Ti2GaC (R3m) was studied in GGA-PBEsol, where its elastic Debye temperature θ_D equals 622.4 K.

Ag4V (C2/m) was studied in HISS, where its net spin moment equals 0.00 μ_B/atom.

Within GGA-PBEsol, Zn2SrO3 (Immm) is found to have a shear sound speed (polycrystalline) of 3.085 km s⁻¹ and an elastic Debye temperature θ_D of 446.3 K.

Within GGA-PBEsol, Sn2OFBr (Cmme) (+3.6% shear deformation between [010] and [001]) is found to have an energy relative to the unstrained structure of 1.208 meV/atom and a stress in shear of 0.582 GPa.

Within BEEF-vdW, Bi2Na2O2SSe (P4mm) is found to have an E_form of -0.98 eV atom⁻¹.

MgCd3Te4 (Pmm2) (+1.2% shear strain between [001] and [010]) was studied in r²SCAN, where its energy relative to the unstrained structure equals 0.306 meV/atom and its stress in shear equals 0.234 GPa.

Within PET-OMat-S (machine-learned potential), ThSi2-type YSi2 (remark: without LO-TO splitting) is found to have a highest Γ-point phonon frequency of 392 cm⁻¹.

NiCoTe2O2 (P4mm) (+2.4% (001) biaxial strain, out-of-plane dimension fixed) was studied in LDA+U, where its near-Fermi-level density of states (DOS, window half-width ≈ 0.2 eV) equals 0.693 states/eV per atom, its spin polarization near the Fermi level equals -19.64 % and its maximum local spin moment equals 2.311 Bohr magnetons.

ordered Hf1.25Zr0.75O (Cm) was studied in HSE, where its near-Fermi-level density of states (DOS, window half-width ≈ 0.4 eV) equals 0.262 states/eV per atom and its mixing energy relative to Zr2O and Hf2O in the Pnnm structure equals -0.051 meV/atom.

Within PET-OMAD-S+D3(BJ) (machine-learned potential), Zn3ScAlS6 (R3m) is found to have an E_form of -1.08 eV atom⁻¹.

Within HSE, AgSrO2 (C2/m) is found to have a theoretical energy band gap of 1.56 eV.

Al6P3AsSb2 (P3m1) (at the lattice parameters of Ga6P3AsSb2) was studied in HSE, where its theoretical smallest direct gap equals 1.327 eV.